DFT results

* NaBeP in P4/nmm, tetragonal: rSCAN electron effective mass m* 0.44 m₀